Calculated properties

compound, symmetry, functional, net magnetic moment μ [μ_B/atom]
rhombohedral GaCo3Mg2, R-3m, optB88-vdW+SOC, 0.60